DFT results

| Crystal | Space group | Case | Functional | Lattice constant a [Å] | Lattice constant c [Å] | Density [g/cm³] | Mean distance to the nearest neighbour [Å] | Shortest distance from Sc to its first shell of neighbours [Å] | Longest distance from Sc to its first shell of neighbours [Å] |
|---|---|---|---|---|---|---|---|---|---|
| hexagonal AlP3Sc2 | P-6m2, #187 | pressurized to 5 GPa | PBEsol | 3.589 | 9.154 | 3.412 | 2.560 | 2.585 | 2.609 |